r2SCAN+rVV10 predicts that the reaction Cu(acac)* + Hacac(g) → Cu(acac)2* + H* (on O) at a top Cu atom (originally bonded to 3 O) on unpassivated CuO(111) surface (lateral cell area of 1.39 nm²) (remark: not checked against measurements; a state may be metastable; crowded by its periodic images; r2SCAN+rVV10 distorts this crystal's cell) has a reaction energy of the ligand's uptake of -1.10 eV.
r2SCAN+rVV10 predicts that an isolated slab with 5 metal-atom layers built from bulk P42/nmc HfO₂ in the (101) orientation (indices based on a 3.6 × 3.6 × 5.2 Å unit cell, 1×2 in-plane supercell, no adsorbates) (remark: not checked against measurements) has an energy of the crystal that it was cut from relative to the bulk monoclinic (P21/c) phase of 127.8 meV per cation.
transition-state theory on r2SCAN+rVV10 predicts that the Cu monomer on W(110) with a quarter of the first-layer atoms replaced by Ta (remark: not checked against measurements; the added element's arrangement is assumed) has a rate per path of hopping in the easiest direction (25 °C) of 7700 s⁻¹, a rate per path of hopping in the easiest direction (100 °C) of 370000 s⁻¹, a rate per path of hopping in the easiest direction (250 °C) of 3.1e+07 s⁻¹ and a rate per path of hopping in the easiest direction (400 °C) of 3.5e+08 s⁻¹.
r2SCAN+rVV10 predicts that a top Si atom (originally bonded to 3 O and 1 F) carrying 1 Br (the surface has 1 F fewer) on F-covered α-cristobalite SiO₂(101), 4.9 F per nm² (lateral cell area of 1.63 nm²) has a Bader charge of the Si atom of 3.25 e, an outward displacement of the Si atom of 0.02 Å, a length of the Si atom's shortest bond to the surface of 1.61 Å and a number of the Si atom's remaining bonds to the surface of 3.